We ran transition-state theory on rev-vdW-DF2//r2SCAN+rVV10 (no better than guessing on published processes) on the initial uptake of methoxo(methyl)bis(methylcyclopentadienyl)hafnium with no inhibitor on clean Cu(111) versus NH2-terminated AlN(0001) with one quarter of the top Al atoms carrying NH3 instead (precursor pressure of 10 Pa) (remark: this method missed its lab check on sticking probabilities; first steps on ideal surfaces, not a film's selectivity; the limits are for a further step that takes 1 s or no time; this approach missed its lab check on selectivity; uptake on AlN is rough; uptake on Cu(111) may be too high) and found that its lower bound on log10(r_uptake on Cu(111) / r_uptake on AlN) at 150 °C is 11.7, its lower bound on log10(r_uptake on Cu(111) / r_uptake on AlN) at 250 °C is 9.3, its lower bound on log10(r_uptake on Cu(111) / r_uptake on AlN) at 350 °C is 7.8, its upper limit of log10(R_Cu(111)/R_AlN) for uptake at 150 °C is 19.9, its upper limit of log10(R_Cu(111)/R_AlN) for uptake at 250 °C is 16.0 and its upper limit of log10(R_Cu(111)/R_AlN) for uptake at 350 °C is 13.4.